First-principles data

crystal, space group, functional, remark, result
Y₂IrPdC, "P4/mmm, #123", r2SCAN meta-GGA, -, EFG Vzz (Y) -13.8 ×10²¹ V/m²; η of the EFG at Y 0.52; EFG Vzz (Pd) 2.71 ×10²¹ V/m²; η of the EFG at Pd 0.00; magnitude of CQ(Pd) 43.3 MHz; max. NQR freq. (Pd) 13.0 MHz
DySe₂, "P4/nmm, #129", r2SCAN meta-GGA, -, average partial charge on dysprosium by Bader partitioning 1.88 e; average partial charge on selenium by Bader partitioning -0.94 e
K₃ScPu₂O₉, "P3̄m1, #164", r2SCAN meta-GGA, -, conduction-band effective mass 9.70 m₀
CaTi₄Te₈, "R3̄m, #166", r2SCAN+rVV10, "metallic, and in good metals electrons carry most of the heat", bulk-to-shear modulus ratio 1.63; vl 3.26 km/s; S-wave velocity VS 1.89 km/s; average elastic wave velocity vm 2.10 km/s; ΘD 202 K; glass limit of κ_lat 0.41 W m-1 K-1
Na₅PuS₅, "C2/m, #12", r2SCAN meta-GGA, -, energy above hull (E_hull) 71 meV/atom; crystal binding energy relative to isolated atoms 3.51 eV per atom; mass density 3.24 g/cm³; E_form (SOC) -1.405 eV per atom
Mo₂Ni₅Ir₂, "P1̄, #2", r2SCAN meta-GGA, -, g(EF) 0.85 per eV per atom
Na₇O₂I₃, "Cmmm, #65", r2SCAN+rVV10, -, conduction-band effective mass 0.34 m₀
PuAlSiH, "P6̄m2, #187", r2SCAN meta-GGA, -, electron occupation of the 6d subshell per plutonium atom 2.4; mean energy of the filled plutonium 6d states measured from the Fermi level -4.21 eV; electron occupation of the 5f subshell per plutonium atom 5.6; mean energy of the filled plutonium 5f states measured from the Fermi level -0.85 eV; electron occupation of the 3p subshell per aluminum atom 1.8; mean energy of the filled aluminum 3p states measured from the Fermi level -4.75 eV